First-principles data

G0W0@ωB97X-D3(BJ)//ωB97X-D3(BJ) gives gaseous TaEtCl3 (name: trichloro(ethyl)tantalum) (remark: not checked against measurements) a binding energy of occupied level 7 counted down from the HOMO, degenerate levels counted once of 13.0 eV, a binding energy of occupied level 8 counted down from the HOMO, degenerate levels counted once of 13.0 eV, a binding energy of occupied level 9 counted down from the HOMO, degenerate levels counted once of 13.4 eV, a binding energy of occupied level 10 counted down from the HOMO, degenerate levels counted once of 13.4 eV, a binding energy of occupied level 11 counted down from the HOMO, degenerate levels counted once of 14.2 eV and a binding energy of occupied level 12 counted down from the HOMO, degenerate levels counted once of 15.1 eV.
G0W0@ωB97X-D3(BJ)//ωB97X-D3(BJ) predicts that gaseous MnCp(CO)(NCMe) (name: (acetonitrile)(carbonyl)(cyclopentadienyl)manganese) (remark: not checked against measurements; a ground state's spin is unsure) has a binding energy of occupied level 7 counted down from the HOMO, degenerate levels counted once of 9.1 eV, a binding energy of occupied level 8 counted down from the HOMO, degenerate levels counted once of 12.4 eV, a binding energy of occupied level 9 counted down from the HOMO, degenerate levels counted once of 12.6 eV, a binding energy of occupied level 10 counted down from the HOMO, degenerate levels counted once of 13.3 eV, a binding energy of occupied level 11 counted down from the HOMO, degenerate levels counted once of 13.4 eV and a binding energy of occupied level 12 counted down from the HOMO, degenerate levels counted once of 13.6 eV.
G0W0@ωB97X-D3(BJ)//ωB97X-D3(BJ) predicts that gaseous 4-MeC6H4NH2 (name: 4-methylaniline) has a binding energy of occupied level 7 counted down from the HOMO, degenerate levels counted once of 13.4 eV, a binding energy of occupied level 8 counted down from the HOMO, degenerate levels counted once of 14.3 eV, a binding energy of occupied level 9 counted down from the HOMO, degenerate levels counted once of 14.3 eV, a binding energy of occupied level 10 counted down from the HOMO, degenerate levels counted once of 14.9 eV, a binding energy of occupied level 11 counted down from the HOMO, degenerate levels counted once of 15.6 eV and a binding energy of occupied level 12 counted down from the HOMO, degenerate levels counted once of 17.1 eV.
G0W0@ωB97X-D3(BJ)//ωB97X-D3(BJ) predicts that gaseous RuOCl3 (name: trichlorooxoruthenium) (remark: not checked against measurements) has a binding energy of occupied level 7 counted down from the HOMO, degenerate levels counted once of 13.3 eV, a binding energy of occupied level 8 counted down from the HOMO, degenerate levels counted once of 13.8 eV, a binding energy of occupied level 9 counted down from the HOMO, degenerate levels counted once of 14.2 eV, a binding energy of occupied level 10 counted down from the HOMO, degenerate levels counted once of 14.4 eV, a binding energy of occupied level 11 counted down from the HOMO, degenerate levels counted once of 14.8 eV and a binding energy of occupied level 12 counted down from the HOMO, degenerate levels counted once of 15.6 eV.
G0W0@ωB97X-D3(BJ)//ωB97X-D3(BJ) gives gaseous Ru(allyl)Cl(CO)3 (name: (allyl)tricarbonylchlororuthenium) (remark: not checked against measurements) a binding energy of occupied level 7 counted down from the HOMO, degenerate levels counted once of 12.0 eV, a binding energy of occupied level 8 counted down from the HOMO, degenerate levels counted once of 14.0 eV, a binding energy of occupied level 9 counted down from the HOMO, degenerate levels counted once of 15.3 eV, a binding energy of occupied level 10 counted down from the HOMO, degenerate levels counted once of 16.2 eV, a binding energy of occupied level 11 counted down from the HOMO, degenerate levels counted once of 16.3 eV and a binding energy of occupied level 12 counted down from the HOMO, degenerate levels counted once of 16.6 eV.
G0W0@ωB97X-D3(BJ)//ωB97X-D3(BJ) predicts that gaseous NiBr (name: nickel monobromide) (remark: not checked against measurements) has a binding energy of occupied level 7 counted down from the HOMO, degenerate levels counted once of 11.1 eV, a binding energy of occupied level 8 counted down from the HOMO, degenerate levels counted once of 11.3 eV, a binding energy of occupied level 9 counted down from the HOMO, degenerate levels counted once of 11.3 eV, a binding energy of occupied level 10 counted down from the HOMO, degenerate levels counted once of 11.7 eV, a binding energy of occupied level 11 counted down from the HOMO, degenerate levels counted once of 11.7 eV and a binding energy of occupied level 12 counted down from the HOMO, degenerate levels counted once of 12.5 eV.
G0W0@ωB97X-D3(BJ)//ωB97X-D3(BJ) predicts that gaseous SiF2Br (name: bromodifluorosilyl radical) (remark: not checked against measurements) has a binding energy of occupied level 7 counted down from the HOMO, degenerate levels counted once of 16.5 eV, a binding energy of occupied level 8 counted down from the HOMO, degenerate levels counted once of 17.1 eV, a binding energy of occupied level 9 counted down from the HOMO, degenerate levels counted once of 17.3 eV, a binding energy of occupied level 10 counted down from the HOMO, degenerate levels counted once of 18.1 eV, a binding energy of occupied level 11 counted down from the HOMO, degenerate levels counted once of 19.8 eV and a binding energy of occupied level 12 counted down from the HOMO, degenerate levels counted once of 25.1 eV.
G0W0@ωB97X-D3(BJ)//ωB97X-D3(BJ) gives gaseous RuCpCl(CO)2 (name: dicarbonylchloro(cyclopentadienyl)ruthenium) (remark: not checked against measurements) a binding energy of occupied level 7 counted down from the HOMO, degenerate levels counted once of 10.9 eV, a binding energy of occupied level 8 counted down from the HOMO, degenerate levels counted once of 11.5 eV, a binding energy of occupied level 9 counted down from the HOMO, degenerate levels counted once of 14.0 eV, a binding energy of occupied level 10 counted down from the HOMO, degenerate levels counted once of 14.2 eV, a binding energy of occupied level 11 counted down from the HOMO, degenerate levels counted once of 14.8 eV and a binding energy of occupied level 12 counted down from the HOMO, degenerate levels counted once of 15.9 eV.
G0W0@ωB97X-D3(BJ)//ωB97X-D3(BJ) gives gaseous BF3(SMe2) (name: (dimethyl sulfide)trifluoroboron) a binding energy of occupied level 7 counted down from the HOMO, degenerate levels counted once of 15.5 eV, a binding energy of occupied level 8 counted down from the HOMO, degenerate levels counted once of 15.9 eV, a binding energy of occupied level 9 counted down from the HOMO, degenerate levels counted once of 15.9 eV, a binding energy of occupied level 10 counted down from the HOMO, degenerate levels counted once of 16.5 eV, a binding energy of occupied level 11 counted down from the HOMO, degenerate levels counted once of 17.6 eV and a binding energy of occupied level 12 counted down from the HOMO, degenerate levels counted once of 17.9 eV.
G0W0@ωB97X-D3(BJ)//ωB97X-D3(BJ) gives gaseous MoCl3(NEt2) (name: trichloro(diethylamido)molybdenum) (remark: not checked against measurements) a binding energy of occupied level 7 counted down from the HOMO, degenerate levels counted once of 11.7 eV, a binding energy of occupied level 8 counted down from the HOMO, degenerate levels counted once of 12.2 eV, a binding energy of occupied level 9 counted down from the HOMO, degenerate levels counted once of 12.4 eV, a binding energy of occupied level 10 counted down from the HOMO, degenerate levels counted once of 12.7 eV, a binding energy of occupied level 11 counted down from the HOMO, degenerate levels counted once of 12.7 eV and a binding energy of occupied level 12 counted down from the HOMO, degenerate levels counted once of 13.1 eV.
G0W0@ωB97X-D3(BJ)//ωB97X-D3(BJ) predicts that gaseous IrFCl3 (name: trichlorofluoroiridium) (remark: not checked against measurements) has a binding energy of occupied level 7 counted down from the HOMO, degenerate levels counted once of 12.0 eV, a binding energy of occupied level 8 counted down from the HOMO, degenerate levels counted once of 12.3 eV, a binding energy of occupied level 9 counted down from the HOMO, degenerate levels counted once of 12.6 eV, a binding energy of occupied level 10 counted down from the HOMO, degenerate levels counted once of 12.6 eV, a binding energy of occupied level 11 counted down from the HOMO, degenerate levels counted once of 12.9 eV and a binding energy of occupied level 12 counted down from the HOMO, degenerate levels counted once of 13.0 eV.
G0W0@ωB97X-D3(BJ)//ωB97X-D3(BJ) gives gaseous SO(OH) (name: hydroxooxosulfur) (remark: not checked against measurements) a binding energy of occupied level 7 counted down from the HOMO, degenerate levels counted once of 15.2 eV, a binding energy of occupied level 8 counted down from the HOMO, degenerate levels counted once of 16.3 eV, a binding energy of occupied level 9 counted down from the HOMO, degenerate levels counted once of 16.3 eV, a binding energy of occupied level 10 counted down from the HOMO, degenerate levels counted once of 17.8 eV, a binding energy of occupied level 11 counted down from the HOMO, degenerate levels counted once of 18.2 eV and a binding energy of occupied level 12 counted down from the HOMO, degenerate levels counted once of 22.1 eV.